DFT results

compound & space group & case & theory & remark & conduction-band effective mass [m0] & observed \\
\hline
Al$_{2}$MgSiO$_{6}$ & P-6m2 & - & vdW-DF-C09 & - & 0.37 & - \\
ZnSb2TiS6 & R3 & - & PBEsol+U & doubtful & 1.47 & - \\
ordered Sn$_{0.25}$Ge$_{0.75}$Se & Pm & +1.5% biaxial strain in the (001) plane, other dimensions held & rev-vdW-DF2 & doubtful & 0.37 & - \\
SnZrPb$_{2}$O$_{6}$ & I4/m & - & DFT-PBEsol & - & 0.31 & - \\
Ag$_{3}$LiO$_{2}$ & R-3m & - & DFT-PBE & - & 2.74 & - \\
AuHO & Aem2 & - & r2SCAN+D3(BJ) & - & 0.72 & - \\
hexagonal potassium antimonide & - & - & DFT (LDA) & - & 0.12 & - \\
Li$_{3}$AgH$_{8}$N$_{4}$ & I-4 & +1.5% biaxial strain in the (001) plane & AM05 & - & 0.50 & - \\
Bi$_{3}$Ca$_{6}$Br$_{2}$Cl & P31m & - & DFT-PBEsol & - & 0.22 & - \\
MgZnSi2O6 & C2/c & +2.25% shear strain between [100] and [010] & DFT-PBE & - & 0.47 & - \\
Zn$_{3}$S$_{2}$Se & I-4m2 & -0.5% biaxial strain in the (001) plane & DFT-PBEsol & - & 0.14 & - \\
In4Se3S & P3m1 & - & r2SCAN+D3(BJ) & - & 0.13 & - \\
Zn$_{3}$Be$_{3}$SSe$_{5}$ & P3m1 & - & DFT-PBEsol & - & 0.21 & - \\
Hg$_{6}$CdCaS$_{8}$ & P-42m & at 2 GPa & DFT-PBE & doubtful: the gap is so narrow that the bands may be inverted & 0.05 & - \\
Sc$_{2}$CdO$_{4}$ & I-4 & at 4 GPa & DFT-PBE & - & 0.58 & - \\
Ta$_{3}$SbO$_{10}$ & Pmm2 & - & DFT-PBEsol & - & 0.61 & - \\
rock salt potassium bromide & - & - & DFT (LDA) & - & 0.35 & electron mass 0.7 m_e (polaron mass, cyclotron resonance) \\
ordered Cd$_{0.5}$Zn$_{0.5}$S$_{0.25}$Se$_{0.75}$ & Pm & - & DFT-PBEsol & - & 0.09 & - \\
ordered Hf$_{0.5}$Zr$_{0.5}$Se$_{2}$ & P4/nbm & - & DFT (LDA) & doubtful: the gap is so narrow that the bands may be inverted & 0.52 & - \\
Sr4ZrTi3O12 & Pmmm & - & DFT-PBEsol & - & 0.60 & - \\
Mg$_{2}$PbI$_{6}$ & R3m & -2.4% uniaxial strain along [0001] & DFT (LDA) & - & 0.45 & - \\
K5AgS3 & P-62m & on the lattice of K5AgSe3 & DFT-PBEsol & - & 0.30 & - \\
ordered Mg$_{0.5}$Hg$_{0.5}$Al$_{2}$O$_{4}$ & F-43m & - & PBE+D4 & - & 0.30 & - \\
B12GeC2 & Cm & +1.2% uniaxial strain along [001] & GLLB-SC & doubtful & 0.42 & - \\